| Compound | Symmetry | Method | Result |
|---|---|---|---|
| ZrBrCl | P-3m1, No. 164 | r2SCAN+rVV10 | magnetic moment 0.00 Bohr magnetons per atom |
| La3URu4 | I-43m | PBE | computed band gap 0.00 eV |
| ThPdPb | P63mc, No. 186 | r²SCAN | cell volume per atom 25.4 A^3/atom |
| MnCu4Sn | F-43m, No. 216 | r²SCAN | cell volume per atom 13.8 A^3/atom |